First-principles data

r2SCAN-D4/SMD//B3LYP-D4 predicts that Si–O bond cleavage in Si(OSiH₃)₃-OSiH₃ (SiO₂ cluster model) by OH⁻ and N(CH₃)₄⁺ in aqueous solution (3 further explicit waters, etchant at 1 mol/L, its parts already together, associative path) (remark: this method missed its lab check) has a ΔG‡(25 °C, largest rise from reactants or any earlier minimum) of 51.2 kJ mol⁻¹ and a log10 k (Eyring, per bond, k in s⁻¹, 25 °C, 1 M preassociated etchant) of 3.8.